Calculated properties

According to r2SCAN, tetragonal Ti₂PdAl₈ (P4/mmm, #123) has an average volume per atom of 16.0 A^3/atom.

According to HSE06, KSr7As3Te3 (R3) has a theoretical minimum direct energy gap of 2.43 eV and a theoretical electronic band gap Eg with SOC included of 2.30 eV.